Simulation summary

According to DFT (r2SCAN), Sr₂TiOsO₆ (Fm3̄m, no. 225) has a density of states within about 0.4 eV of the Fermi energy of 0.445 states/eV per atom.
According to BEEF-vdW, Pt incorporated on the Ir sublattice in A15 Cr₃Ir (1 out of 8) has a density of states within about 0.4 eV of the Fermi energy of 1.458 states/eV per atom.
At the r2SCAN+SOC level, Te incorporated on the I sublattice (3-fold site) in Rb₂NbBr₂I₄ (C2/m, no. 12) (1 out of 16) shows a density of states within about 0.4 eV of the Fermi energy of 0.615 states/eV per atom.
At the DFT (PBEsol) level, AgCu (P4mm) shows a density of states within about 0.4 eV of the Fermi energy of 0.284 states/eV per atom.
According to r2SCAN+D3(BJ), Pt₃TeSSe₄ (P3m1, no. 156) has a density of states within about 0.4 eV of the Fermi energy of 0.227 states/eV per atom.
According to N12, a neutral Si monovacancy in Fe₆BSi₂ (P31m, no. 157) (27-atom supercell) has a density of states within about 0.4 eV of the Fermi energy of 0.808 states/eV per atom, a spin polarisation of the electronic states near the Fermi level of -34.93 %, a net spin magnetic moment per cell of 35.84 μB and a maximum atom-resolved spin moment of 2.281 μB.
At the DFT (PBEsol) level, Ag incorporated on the Ni sublattice (site 1 of 2) in Hf₂TiPd₂Ni₂Sb₄ (P1, no. 1) (1 out of 6) shows a density of states within about 0.4 eV of the Fermi energy of 0.432 states/eV per atom.
According to hybrid DFT (HSE06), TiAgCuAl₉ (P4mm, no. 99) has a density of states within about 0.4 eV of the Fermi energy of 0.343 states/eV per atom.
According to HLE17, KAg₃Cl₆ (Cmmm, no. 65) has a density of states within about 0.4 eV of the Fermi energy of 0.414 states/eV per atom.
At the r2SCAN+SOC level, Nb incorporated on the Mo sublattice in MoAl₁₂ (Im3̄, no. 204) (1 out of 4) (remark: doubtful) shows a density of states within about 0.4 eV of the Fermi energy of 0.343 states/eV per atom.
At the DFT (r2SCAN) level, Sn incorporated on the In sublattice in Y₃Rh₃In₂ (P6₃/mcm, no. 193) (1 out of 8) shows a density of states within about 0.4 eV of the Fermi energy of 0.609 states/eV per atom.
According to DFT (r2SCAN), a neutral Ti monovacancy in Ti₂TaNbCo₁₂ (P4/mmm, no. 123) (32-atom supercell) has a density of states within about 0.4 eV of the Fermi energy of 0.742 states/eV per atom, a spin polarisation of the electronic states near the Fermi level of -86.83 %, a net spin magnetic moment per cell of 21.73 μB and a maximum atom-resolved spin moment of 1.419 μB.
According to DFT (LDA), Cu₃NiTe₄ (P4̄3m, no. 215) has a density of states within about 0.4 eV of the Fermi energy of 0.731 states/eV per atom.
At the DFT (r2SCAN) level, Nb₂MoAl₃N₆ (P3m1, no. 156) shows a density of states within about 0.4 eV of the Fermi energy of 0.454 states/eV per atom.
According to PBEsol+SOC, SrMn2SiGe (Cmcm) has a density of states within about 0.4 eV of the Fermi energy of 0.833 states/eV per atom and a maximum absolute m_orb over all atomic sites of 0.019 μB.
At the vdW-DF2 level, neutral Cu at an interstitial site in ZrTa₂Pt₂Se₁₀ (P3m1, no. 156) (45-atom supercell) shows a density of states within about 0.4 eV of the Fermi energy of 0.274 states/eV per atom.
At the hybrid DFT (HSE06) level, a neutral C monovacancy in GeSi₆C (Pmm2, no. 25) (32-atom supercell) shows a density of states within about 0.4 eV of the Fermi energy of 0.133 states/eV per atom.
At the DFT (r2SCAN) level, Ga₄PAsSb₂ (R3m, no. 160) shows a density of states within about 0.4 eV of the Fermi energy of 0.037 states/eV per atom.
According to DFT (r2SCAN), a neutral Al-on-Cu antisite in Ti₄CuAl (P4/mmm, no. 123) (24-atom supercell) has a density of states within about 0.4 eV of the Fermi energy of 0.838 states/eV per atom.
According to DFT (r2SCAN), RaPtBiO₆ (P312, no. 149) has a density of states within about 0.4 eV of the Fermi energy of 0.635 states/eV per atom.
According to MS-B86bl, Ti₈PdSi₂Sb₄ (C2, no. 5) has a density of states within about 0.4 eV of the Fermi energy of 0.838 states/eV per atom.
According to MS0, Pt₂Cu₃ (C2/m, no. 12) has a density of states within about 0.4 eV of the Fermi energy of 0.658 states/eV per atom.
At the DFT (PBEsol) level, Ag substituting for Ir in NbRuIr2 (P4/mmm) (1 in 16) shows a density of states within about 0.4 eV of the Fermi energy of 0.681 states/eV per atom.
According to BLYP, C incorporated on the B sublattice in Y₂Ir₄RhB₄ (Fmmm, no. 69) (25% C-doped) (remark: doubtful: the average over energy may be far from the value at the Fermi level itself, and can even change the other way) has a density of states within about 0.4 eV of the Fermi energy of 0.353 states/eV per atom.
At the DFT (r2SCAN) level, Ag substituting for Ti in TiCoGe (P31m) (1 in 9) (remark: doubtful) shows a density of states within about 0.4 eV of the Fermi energy of 0.614 states/eV per atom, a spin polarisation of the electronic states near the Fermi level of 2.99 %, a net spin magnetic moment per cell of 2.903 μB and a maximum atom-resolved spin moment of 1.072 μB.
According to DFT (PBEsol), a neutral C interstitial in Ti6AuAs2 (P31m) (27-atom cell) has a density of states within about 0.4 eV of the Fermi energy of 0.742 states/eV per atom.
According to DFT (PBEsol), TiNb₅Mo₆ (Immm, no. 71) has a density of states within about 0.4 eV of the Fermi energy of 0.853 states/eV per atom, a Hill-averaged shear modulus G_H of 69.68 GPa, a VRH Young's modulus of 189.4 GPa, an isotropic Poisson ratio (VRH) of 0.359, a longitudinal sound velocity v_l (polycrystalline) of 5.827 km/s and a polycrystalline shear wave velocity of 2.732 km/s.
According to DFT (r2SCAN), Mn substituting for Pd (10-fold site) in Pd5S2 (P-1) (1 in 20) (remark: doubtful: the average over energy may be far from the value at the Fermi level itself, and can even change the other way) has a density of states within about 0.4 eV of the Fermi energy of 0.526 states/eV per atom.
According to DFT (r2SCAN), KReCl₄F₂ (I4/mmm, no. 139) has a density of states within about 0.4 eV of the Fermi energy of 0.410 states/eV per atom, a spin polarisation of the electronic states near the Fermi level of 99.99 % and a maximum atom-resolved spin moment of 1.647 μB.
According to BEEF-vdW, Sc₂TiZnN (P4/mmm, no. 123) has a density of states within about 0.4 eV of the Fermi energy of 0.633 states/eV per atom.
At the DFT (PBEsol) level, Cd incorporated on the Zn sublattice (12-fold site) in Sc₂Cu₂Zn₃ (C2/m, no. 12) (1 out of 12) shows a density of states within about 0.4 eV of the Fermi energy of 0.601 states/eV per atom.
According to HISS, Ti₄CoGe₃ (I4/mcm, no. 140) has a density of states within about 0.4 eV of the Fermi energy of 0.475 states/eV per atom.